First-principles data

r²SCAN gives LaB3O6 (space group P1, #1) an E_form of -2.92 eV atom⁻¹.

r2SCAN+rVV10 gives TlPbF3 (space group R3c) an E_form of -2.27 eV atom⁻¹.

r²SCAN predicts that Rb2KTaSe4 (space group C2/c, #15) has an E_form of -1.32 eV atom⁻¹.

r2SCAN+rVV10 predicts that Tl2PbSnS4 (space group P21, #4) has an E_form of -0.53 eV atom⁻¹.

GGA-PBE predicts that ZrTaSi (space group P4/nmm, #129) has an E_form of -0.71 eV atom⁻¹.

r2SCAN+U+rVV10 gives CuVF6 (space group P21/c, #14) an E_form of -2.52 eV atom⁻¹.

r2SCAN+U gives FeVSb2O8 (space group P2) an E_form of -1.86 eV atom⁻¹.

r2SCAN+D4 gives LuCl3 (space group R-3, #148) an E_form of -2.62 eV atom⁻¹. Experiment gives LuCl3 (C2/m) a formation enthalpy of -227.9 kcal/mol (298 K).

r²SCAN gives U3P3S (space group P21/m) an E_form of -1.34 eV atom⁻¹.

r2SCAN+rVV10 gives NaMgN (space group P4/nmm, #129) an E_form of -0.48 eV atom⁻¹.

r²SCAN predicts that KBaLaTiO5 (space group P4/n, #85) has an E_form of -3.08 eV atom⁻¹.

r²SCAN predicts that LiMgPdP (space group F-43m, #216) has an E_form of -0.50 eV atom⁻¹.

r2SCAN+U predicts that Ba2VSi2O7Br (space group P4bm, #100) has an E_form of -3.05 eV atom⁻¹.

GGA-PBE predicts that Ti5SnS4 (space group P-6m2, #187) has an E_form of -1.24 eV atom⁻¹.

r2SCAN+D4 predicts that CH3SCl3 (space group P-1, #2) has an E_form of -0.28 eV atom⁻¹.

GGA-PBE predicts that SrRu2GaGe (space group Fdd2, #43) has an E_form of -0.32 eV atom⁻¹.

r2SCAN+rVV10 predicts that PrBi2O4I (space group P4/mmm, #123) has an E_form of -2.08 eV atom⁻¹.

r²SCAN gives AlPO4 (space group P21, #4) an E_form of -2.85 eV atom⁻¹. Measurements on AlPO4 (phase not stated) find a formation enthalpy of -1733.8 kJ/mol (single crystal, 298 K).

GGA-PBE gives beta-Y2Si2O7 an E_form of -3.22 eV atom⁻¹.

r2SCAN+rVV10 gives LiBiHf2S6 (space group C2/m, #12) an E_form of -1.42 eV atom⁻¹.

r²SCAN predicts that SrNiC2 (space group Amm2) has an E_form of -0.19 eV atom⁻¹.

GGA-PBEsol gives A15 Zr3Au (space group Pm-3n) an E_form of -0.40 eV atom⁻¹.

r²SCAN gives Na3LiCo2O6 (space group P1, #1) an E_form of -1.49 eV atom⁻¹.

r²SCAN predicts that Ta3NbO6 (space group R-3) has an E_form of -2.55 eV atom⁻¹.

GGA-PBE predicts that cubic RbPbCl3 has an E_form of -1.51 eV atom⁻¹.

r2SCAN+D4 gives La2SbI2 (space group P-3m1, #164) an E_form of -1.66 eV atom⁻¹.

r2SCAN+rVV10 gives TlVF3 (space group Pm-3m, #221) an E_form of -2.65 eV atom⁻¹.

r²SCAN predicts that Na2La3PS4 (space group R-3m, #166) has an E_form of -2.04 eV atom⁻¹.

r²SCAN gives KNaThF6 (space group P-3, #147) an E_form of -3.87 eV atom⁻¹.

r2SCANh gives InSbO4 (space group P-421m, #113) an E_form of -1.71 eV atom⁻¹.

r2SCANh predicts that NaAl3P2S2 (space group P-4m2, #115) has an E_form of -1.07 eV atom⁻¹.

r²SCAN gives Y3Pt5Al6 (space group Immm, #71) an E_form of -1.08 eV atom⁻¹.